Computed values

N on O's site in amorphous InGaZnO4, at an O site originally bonded to Ga at 1.85 Å, Zn at 2.05 Å, In at 2.16 Å, In at 2.55 Å
functional: HISS
remark: a learned potential made the glass; not checked against measurements, and a related check on crystals missed; one site in one model
(1−/1+) CTL below the CBM: 1.25 eV
(1−/1+) CTL above the VBM: 2.02 eV